Simulation summary

Task: estimate the rev-vdW-DF2 with spin-orbit coupling result for a bilayer of PtSSe (S-Pt-Se from the bottom) on PtSSe (Se-Pt-S from the bottom) in AcB AcB stacking (sites lettered from the bottom, anions in capitals) (remark: not checked against measurements).
Answer: computed E_gap 0.41 eV

Q: What does LDA give for a pair of parallel-oriented MoSi2N4 septuple layers stacked AbBcBbA BcCaCcB from bottom to top (biaxially strained by -4%, stacking written from the bottom layer up, anion sites capitalized) (remark: not checked against measurements)?
A: The computed E_gap is 2.63 eV.

Task: estimate the LDA result for rock-salt AlN co-doped with 25 at.% Ca and 25 at.% Ge (cation basis) (σ = 0, single SQS configuration, Al24Ca12Ge12N48) (remark: the same calculation in HSE06 missed its lab check).
Answer: computed E_gap (counting any defect levels) 1.83 eV

Q: What does HSE06 on r²SCAN+rVV10 geometries give for Pca2₁ ZrO2 with 18.8% Ho on cation sites, compensated by vacancies on 4.69% of O sites (σ = 0, single SQS configuration, Zr26Ho6O61) (remark: not checked against measurements; the polar phase is strongly distorted; a more distorted form of the stress-free polar phase is lower; 4f levels left out)?
A: The computed E_gap (counting any defect levels) is 5.02 eV.

Task: estimate the LDA result for Mg-Sn co-doped h-BN-like AlN (8.33% Mg, 8.33% Sn of cation sites), constrained to be planar (σ = 0, single SQS configuration, Al40Mg4Sn4N48) (remark: the same calculation in HSE06 missed its lab check).
Answer: computed E_gap (counting any defect levels) 2.20 eV

Task: estimate the PBEsol result for Er:HfO2 in the antipolar Pbca phase, 6.25 cation% Er, with compensating V_O on 1.56% of O sites (polar-phase (001) in-plane lattice, ε_∥ = +2%, this phase in its lowest-energy epitaxial orientation, single quasirandom Hf30Er2O63 supercell) (remark: not checked against measurements; 4f levels left out).
Answer: computed E_gap (counting any defect levels) 3.84 eV

Q: What does HSE06 on r²SCAN+rVV10 geometries give for rock salt AlN with As on 4.17% of the anion sites (stress-free, Al48N46As2 cell) (remark: this method missed its lab check)?
A: The computed E_gap (counting any defect levels) is 3.24 eV.

Q: What does LDA give for a bilayer of WSiGeN4 (N-Ge-N-W-N-Si-N from the bottom) on MoSi2N4 in AbBcBbA BaAcAaB stacking (registry given bottom first, anions in caps, strained to a shared lattice constant a) (remark: not checked against measurements)?
A: The computed E_gap is 1.43 eV.